{"compound": "WS2 (monolayer)", "system": "recoil ejection of S from the surface, S recoil at polar 50° from the outward normal, random open azimuth, S outermost with 3 bonds to surface W atoms, 1.39 nm² slab cell, 0 K", "method": "r2SCAN molecular dynamics", "remark": "not checked against measurements", "estimated outward translational energy of the desorbed S atom after a recoil of 11.04 eV [eV]": 1.11, "estimated outward translational energy of the desorbed S atom after a recoil of 14.13 eV [eV]": 2.88}